DFT results

- orthorhombic MgHgZnTe3 (#44): LAK (remark: doubtful: it includes the strain energy of another functional's geometry) E_form -0.5 eV atom⁻¹
- Ba2CoTaO6 (P4/mmm): DFT-LDA E_form -3.0 eV atom⁻¹